According to LAK on r2SCAN geometries, an In atom (bonded to 5 O; 3.48 Å from the defect) at an O vacancy holding two H (charge 0; as two H on metals; the missing O was bonded to 1 In and 3 Zn; nearest metals Zn at 1.9 Å, Zn at 2.1 Å, In at 2.1 Å, Zn at 2.8 Å and Zn at 3.3 Å) in a-InGaZnO (In:Ga:Zn = 3:1:1) (remark: such values missed their lab check, which had only other elements; a learned potential made the glass) has an indium-115 quadrupolar coupling C_Q of 216 MHz. According to LAK on r2SCAN geometries, an In atom (bonded to 6 O; 3.31 Å from the defect) at interstitial H (charge -1; as H on metal; nearest metals Zn at 1.6 Å, Zn at 1.7 Å, Zn at 2.6 Å, Zn at 2.6 Å and Zn at 2.8 Å) in amorphous In-Zn oxide (In:Zn = 1:3) (remark: such values missed their lab check, which had only other elements; a learned potential made the glass; usually not the lowest form at this charge; includes a lasting rearrangement of the glass) has an indium-115 quadrupolar coupling C_Q of 139 MHz.